Au3Ga (R3) / DFT-LDA (remark: doubtful: it includes the strain energy of another functional's geometry) / total-energy difference E − E_Immm: 25.51 meV per atom
RuNi5Cu2 (P-6m2), under 10 GPa / SOGGA / computed E_gap: 0.0 eV